Simulation summary

1. monoclinic Pb3SSnTe3 (Cm): PET-MAD-S 1.6 (machine-learned potential) formation energy from the elements -0.48 eV/atom
2. trigonal Ag2Au3In4 (P3m1): hybrid DFT (HSE06) (remark: doubtful: it includes the strain energy of another functional's geometry) formation energy from the elements -0.16 eV/atom
3. monoclinic Al3As3BP (Cm): DFT (PBEsol) formation energy from the elements -0.26 eV/atom
4. monoclinic AsCdCs2H (P21/m): optB88-vdW (remark: doubtful: it includes the strain energy of another functional's geometry) formation energy from the elements -0.51 eV/atom